[r²SCAN on HSE06 geometries] wurtzite AlN (P63mc), Zn on Al's site next to interstitial H, charge +1, spin 1/2, about Cs symmetry, nucleus: Al with 4 N at 1.88 to 1.90 Å, 4.94 Å from the atom with the most spin, mean of 2 alike: quadrupole coupling eQVzz/h of ²⁷Al = -1.81 MHz, net spin on the atom (in its Voronoi cell) = 0.005 electrons